At the DFT-PBEsol level, F substituting for C (4-fold site) in a sheet of Pb3SiC2 (1 in 8) shows a lattice constant a of 3.307 Å, a height between the outermost atoms of 9.891 Å, a mean distance from the doped site to its 4 nearest neighbours of 2.593 Å and a change in area per atom of -2.760 %.

According to DFT (LDA), monoclinic CdMnO<sub>2</sub> (space group #12) has a largest spin moment on one atom of 4.618 μB.

According to DFT-PBE, the (010) surface plane of orthorhombic MoW<sub>2</sub> (space group #65) (9.5 Å thick layer) has a work function of 4.0 eV.

At the PBE+D3(BJ) level, a chlorine dopant on a sulfur site (Cl<sub>S</sub>) in rhombohedral GaS (space group #166) ((0001)-oriented, in-plane biaxial strain of +2.4%, 1 of 32 sites doped) (remark: doubtful) shows a substitution energy of 1.1 eV.

According to DFT-PBE, Nb substituting for Zr in ZrSeF2 (space group P4/mmm) (1 in 8) has a substitution energy of 3.0 eV.

At the DFT-PBEsol level, orthorhombic Co<sub>2</sub>Fe<sub>3</sub> (space group #69) shows a lattice constant a of 2.784 Å, a lattice constant b of 3.947 Å, a lattice constant c of 19.77 Å, a density of 8.725 g/cm³, a mean distance to the nearest neighbour of 2.407 Å and a shortest distance between two atoms of 2.406 Å.

According to HSE06@PBE, a 2D slab of monoclinic C<sub>2</sub>GeO<sub>4</sub>Si<sub>3</sub> (space group #5) (1 layer thick) (remark: doubtful) has an electron affinity of 4.0 eV.

At the DFT-HSE06 level, the (010) surface plane of monoclinic ordered PbS<sub>0.8</sub>Te<sub>0.2</sub> (space group #12) (6.5 Å thick layer) shows an ionization potential of 4.8 eV.

According to DFT (LDA), a 2D slab of monoclinic ordered Sn<sub>0.5</sub>Ge<sub>0.5</sub>Se<sub>2</sub> (space group #10) (1 layer thick) has a computed band gap of 0.2 eV.

According to DFT-PBE, the (11-20) surface plane of hexagonal MgN<sub>2</sub>Sn (space group #187) (5.6 Å thick layer) (remark: doubtful) has a work function of 4.7 eV.

At the DFT-PBEsol level, a neutral gallium-site vacancy (V<sub>Ga</sub>) in trigonal BGaInP<sub>3</sub> (space group #156) (24-atom supercell) shows a computed gap between filled and empty levels of 0.000 eV.

At the DFT (LDA) level, a neutral Y vacancy in YCu2 (space group Imma) (24-atom cell, Y-rich) (remark: doubtful: it includes the strain energy of another functional's geometry) shows a defect formation energy of 3.9 eV.